Calculated properties

Formula  Case  Functional  Remark  Total electron-impact ionization cross section at 200 eV [Å²]  Total electron-impact ionization cross section at 500 eV [Å²]  Total electron-impact ionization cross section at 1000 eV [Å²]
gaseous W(CF3)F5  name: pentafluoro(trifluoromethyl)tungsten  binary-encounter-Bethe (BEB) theory on Hartree-Fock orbitals with an ωB97M-V threshold  not checked against measurements; its ionization threshold is unsure; Hartree-Fock's electronic state may differ from DFT's  11.1  7.58  4.90
gaseous GeO2  name: germanium dioxide  binary-encounter-Bethe (BEB) theory on Hartree-Fock orbitals with an ωB97M-V threshold  not checked against measurements  4.66  2.86  1.76
gaseous SiF3(OH)  name: trifluoro(hydroxy)silane  binary-encounter-Bethe (BEB) theory on Hartree-Fock orbitals with an ωB97M-V threshold  not checked against measurements  5.87  3.90  2.49
gaseous TaF3Cl2  name: dichlorotrifluorotantalum  binary-encounter-Bethe (BEB) theory on Hartree-Fock orbitals with an ωB97M-V threshold  not checked against measurements; Hartree-Fock's electronic state may differ from DFT's  9.79  6.15  3.84
gaseous CHF3  name: trifluoromethane  binary-encounter-Bethe (BEB) theory on Hartree-Fock orbitals with an ωB97M-V threshold  not checked against measurements; its ionization threshold is unsure  4.37  2.96  1.91
gaseous OsO4  name: osmium tetroxide  binary-encounter-Bethe (BEB) theory on Hartree-Fock orbitals with an ωB97M-V threshold  not checked against measurements; its ionization threshold is unsure; Hartree-Fock's electronic state may differ from DFT's  7.60  4.90  3.08
gaseous SnF4(CO)  name: carbonyltetrafluorotin  binary-encounter-Bethe (BEB) theory on Hartree-Fock orbitals with an ωB97M-V threshold  not checked against measurements; its ionization threshold is unsure  7.96  5.27  3.36
gaseous TiF(OH)3  name: fluorotrihydroxotitanium  binary-encounter-Bethe (BEB) theory on Hartree-Fock orbitals with an ωB97M-V threshold  not checked against measurements; Hartree-Fock's electronic state may differ from DFT's  7.95  5.13  3.23
gaseous CdF2  name: cadmium difluoride  binary-encounter-Bethe (BEB) theory on Hartree-Fock orbitals with an ωB97M-V threshold  not checked against measurements  5.49  3.72  2.40
gaseous MoO2Cl2  name: dichlorodioxomolybdenum  binary-encounter-Bethe (BEB) theory on Hartree-Fock orbitals with an ωB97M-V threshold  not checked against measurements; Hartree-Fock's electronic state may differ from DFT's  9.36  5.70  3.51
gaseous FSO3H  name: fluorosulfonic acid  binary-encounter-Bethe (BEB) theory on Hartree-Fock orbitals with an ωB97M-V threshold  not checked against measurements  6.29  4.10  2.59
gaseous BF3(NH3)  name: amminetrifluoroboron  binary-encounter-Bethe (BEB) theory on Hartree-Fock orbitals with an ωB97M-V threshold  not checked against measurements; its ionization threshold is unsure  6.34  4.17  2.65